First-principles data

1. Ba₂Fe₄Cr₂O₁₁ (C2): r2SCAN+U density ρ 4.83 g/cm³, formation energy with respect to competing phases 6 meV/atom
2. ScRh₂Al₃ (P4/mmm): r2SCAN (remark: the magnetic order is undecided) largest local moment 0.32 μB, magnetization 0.07 T, spin polarization ratio at the Fermi energy (absolute value) 6 %, E(lowest non-FM order) − E(FM) -2 meV per magnetic atom